Compound, Case, Method, Remark, Thermodynamic energy threshold E_thr at 0 K [eV]
the gas-phase dissociative ionization e⁻ + GeH2(NH2)2 → GeH(NH2)2⁺ + H + 2 e⁻, -, ωB97M-V//ωB97X-D3(BJ), not checked against measurements, 9.66
gas-phase dissociative electron attachment e⁻ + WF5(NHMe) → WF4(NHMe)⁻ + F, -, r2SCAN-D4//ωB97X-D3(BJ), not checked against measurements, 3.65
gas-phase dissociative ionization e⁻ + WMe6 → WMe5⁺ + CH3 + 2 e⁻, -, r2SCAN-D4//ωB97X-D3(BJ), not checked against measurements, 7.73
gas-phase reaction e + PtI2 → PtI + I⁺ + 2e, -, ωB97M-V//ωB97X-D3(BJ), "not checked against measurements; unsure, as CCSD(T) disagrees; includes a large, rough spin-orbit shift", 12.47
the gas-phase dissociative ionization e⁻ + BCl3(PMe3) → BCl2(PMe3)⁺ + Cl + 2 e⁻, -, r2SCAN-D4//ωB97X-D3(BJ), not checked against measurements, 9.97
gas-phase dissociative electron attachment e⁻ + SiH(OEt)2 → SiH(OEt) + OEt⁻, -, ωB97M-V//ωB97X-D3(BJ), not checked against measurements, 1.56
"dissociative attachment of a free electron to ReO(NH2) (gas phase, products Re(NH2)⁻ and O)", -, ωB97M-V//ωB97X-D3(BJ), not checked against measurements; a structure keeps a stray imaginary mode, 5.94
gas-phase ion-pair formation e⁻ + RuCpH(CO)2 → RuH(CO)2⁺ + Cp⁻ + e⁻, -, ωB97M-V//ωB97X-D3(BJ), not checked against measurements, 10.08
the gas-phase dissociative ionization e⁻ + Mg(NH2)(NEt2) → Mg(NEt2) + NH2⁺ + 2 e⁻, -, B2GP-PLYP-D3(BJ)//ωB97X-D3(BJ), not checked against measurements, 14.68
gas-phase reaction e + IrCl3Br → IrCl2Br + Cl⁺ + 2e, -, B2GP-PLYP-D3(BJ)//ωB97X-D3(BJ), not checked against measurements; a ground state's spin is unsure, 15.10
gas-phase dissociative ionization e⁻ + AlF3(NCMe) → AlF2(NCMe)⁺ + F + 2 e⁻, NCMe: acetonitrile, CCSD(T)//ωB97X-D3(BJ), not checked against measurements, 13.04
the gas-phase dissociative electron attachment e⁻ + ClNO → NO + Cl⁻, -, ωB97M-V//ωB97X-D3(BJ), not checked against measurements, -2.05
gas-phase dissociative electron attachment e⁻ + AlMe2(iBu) → AlMe(iBu)⁻ + CH3, -, ωB97M-V//ωB97X-D3(BJ), not checked against measurements, 2.61
dissociative electron attachment to gas-phase Mo(O)HCl yielding Cl⁻ and Mo(O)H, -, ωB97M-V//ωB97X-D3(BJ), not checked against measurements, 1.09
the gas-phase ion-pair formation e⁻ + MgCl(NCO) → MgCl⁺ + NCO⁻ + e⁻, -, r2SCAN-D4//ωB97X-D3(BJ), not checked against measurements, 8.99
electron-impact ion-pair formation from gas-phase SnCl2Br giving SnClBr⁺ and Cl⁻, -, B2GP-PLYP-D3(BJ)//ωB97X-D3(BJ), not checked against measurements, 8.00